Computed values

According to r2SCAN on HSE06 geometries, the calcium-lithium pair (Ca_Al–Li_Al) in wurtzite AlN (charge 0, spin 1/2, about C1 symmetry, nucleus: Al with 4 N at 1.84 to 1.96 Å, 2.79 Å from the atom with the most spin) has an aluminum-27 nuclear quadrupole coupling eQV_zz/h of 11.0 MHz and a Voronoi spin population of the atom of 0.003 electrons.
At the DD-PBE0 on HSE06 geometries level, the hafnium-vacancy pair (Hf_Al–V_Al) in θ-Al2O3 (C2/m) (charge -1, spin 1/2, on the Al site with 4 O at a mean 1.77 Å and the Al site with 6 O at a mean 1.93 Å, about Cs symmetry, nucleus: Al with 6 O at 1.84 to 1.97 Å, part of the defect, 3.48 Å from the atom with the most spin) shows an aluminum-27 nuclear quadrupole coupling eQV_zz/h of 3.86 MHz and a Voronoi spin population of the atom of 0.000 electrons.